DFT results

Task: estimate the r²SCAN+rVV10 result for a Cl atom (in Cl2HSi; bonded to Si, and to Si of the surface) of reacted SiHCl3 (split into Cl2HSi (on N and Si) and Cl (on Si)) on bare β-Si3N4(0001) (coverage 0.67 per nm²) (remark: the surface is metastable, as it has a lower form; other products may be lower).
Answer: bond length Cl-Si 2.17 Å, bond length Cl-Si (to the surface) 2.32 Å and height above the adsorbate-free surface's top heavy atom 1.7 Å

Q: What does RPBE give for a vacant Si site on the Si-terminated (10-11) facet of NbSi2 in the C40 structure (top atoms shifted to the lowest form found in the cut's own cell) (remark: the same calculation in r2SCAN missed its lab check on pure metals' adatoms; its lowest form is 2 × Si vacancy plus Si adatom; a lower path may exist; this form of the face wouldn't be stable in equilibrium)?
A: The migration barrier counted from the lowest metastable state on its path (across [010]) is 1.00 eV and the saddle-point energy relative to the unreconstructed defect (across [010]) is 1.01 eV.

Q: What does r²SCAN give for an O atom (bonded to 4 In; 3.62 Å from the defect) at an O vacancy holding one H (charge -1; as H on metal; the missing O was bonded to 3 In; nearest metals In at 1.7 Å, In at 1.9 Å, In at 2.2 Å, In at 3.3 Å and In at 3.7 Å) in In-Zn-O in the amorphous phase (In:Zn at. ratio 2:1) (remark: such values missed their lab check; a learned potential made the glass; it may ionize in a larger cell; metals trap two of the electrons, and in HSE06 such forms are almost never as stable as charge +1)?
A: The quadrupole coupling C_Q of ¹⁷O is 2.15 MHz and the field-gradient asymmetry η is 0.54.

Task: estimate the RPBE//r²SCAN+rVV10 result for the reaction SiH3CH3(g) → SiH3* + CH3* (dissociative adsorption) at the two atoms of one dimer (bare Ge and bare Ge) on chlorine-passivated (2×1) reconstruction of the germanium (001) surface, outside the reaction site (2.56 nm² cell) (remark: not checked against measurements).
Answer: adsorption energy before reaction (negative if bound) 0.02 eV and reaction energy (from the separated reactants to the product) -0.76 eV